DFT results

We ran PBE on AuBi2 (Fm-3m) and found that its ρ is 11.51 g/cc, its average nearest-neighbor distance is 3.066 Å, its length of lattice vector a is 7.080 Å and its average of the 4 shortest interatomic distances from the Bi site is 3.066 Å.